Computed values

monoclinic Ga2Al3As2SbP2 (Cm); DFT-LDA; formation energy: -0.4 eV/atom
InGaAl2Sb4 (P-4m2), Zn substituting for Al, 1 in 8; DFT (PBE); lattice constant a: 4.454 Å; lattice constant c: 12.71 Å; mean distance from the doped site to its 4 nearest neighbours: 2.663 Å; change in volume per atom: -0.365 %
MoTiC2 (P-6m2), (11-20) surface, 7.1 Å film; RPBE (remark: doubtful: it includes the strain energy of another functional's geometry); surface energy: 2.0 J/m2
orthorhombic Hf2ZrTiN4Br4 (Fmm2); PBE+D3(BJ) (remark: doubtful); hole mass (harmonic mean over directions): 0.537 m_e
monoclinic Sn3PtSe8 (P2/m), neutral interstitial Li atom (Li(i)), 24-atom simulation cell; r²SCAN+D3(BJ); largest shift of a host atom: 0.165 Å
monoclinic Al5PSb2As2 (Cm); PET-OMat-S (machine-learned potential); volume: 25 Å³/atom
tetragonal Ba3In2O6(101) (I4/mmm), d_slab = 8.2 Å; DFT (PBE); electron affinity: 3.0 eV
rhombohedral BiSbTe3 (R-3m), two-dimensional crystal, N = 3 layers; r²SCAN+D4 (remark: doubtful); electron affinity: 4.3 eV
monoclinic Ge2SnN4 (Cc); DFT (PBE); density: 5.901 g/cm³; mean distance to the nearest neighbour: 1.885 Å; lattice constant a: 7.004 Å; lattice constant b: 10.16 Å; lattice constant c: 6.125 Å; β of the conventional cell: 124.3 °
ScGe2SbSe5, substitutional Sn impurity at the Sb site (Sn(Sb)) in a sheet, substitution level 1/4; BLYP (remark: doubtful: it includes the strain energy of another functional's geometry); substitution energy: -0.2 eV
monoclinic Ni3PdSi4 (Pm); DFT (PBE); density of states within about 0.4 eV of the Fermi level: 0.304 states/eV per atom
WC-type NbN (P-6m2), (11-20) surface, 14.8 Å film; PW91 (remark: doubtful: it includes the strain energy of another functional's geometry); surface energy: 2.8 J/m2